Simulation summary

Task: estimate the r2SCAN+rVV10 result for initially bare Ge(100), with buckled dimers (p(2×2)), after adsorbing 15.6 F per nm² (1.28 nm² cell) (remark: a rebuilt layer, which a real surface needn't reach; from a provisional projection).
Answer: initial-state average ICOHP of the back bonds to Ge left unbroken, for surface Ge that gains 2 added F neighbours -4.97 eV and mean ICOHP of remaining germanium–germanium back bonds after the modification at surface Ge attached to 2 added F -5.54 eV